Calculated properties

Q: What does r2SCAN+D3(BJ) give for Ti2HfTe5Se in Cc?
A: The mean distance from Se to its 3 nearest neighbours is 2.583 Å and the mean distance from Te to its 3 nearest neighbours is 2.805 Å.

Q: What does r2SCAN meta-GGA give for Al4Se3STe2 in Cm?
A: The mean distance from Se to its 3 nearest neighbours is 2.434 Å and the mean distance from S to its 3 nearest neighbours is 2.306 Å.

Q: What does r2SCAN meta-GGA give for Mg2Ge2Se3Te3 in Cm?
A: The mean distance from Se to its 3 nearest neighbours is 2.658 Å.

Task: estimate the HSE06+D3 result for Sc2Sb2SeS5 in Pm.
Answer: mean distance from Se to its 3 nearest neighbours 2.671 Å and mean distance from S to its 3 nearest neighbours 2.583 Å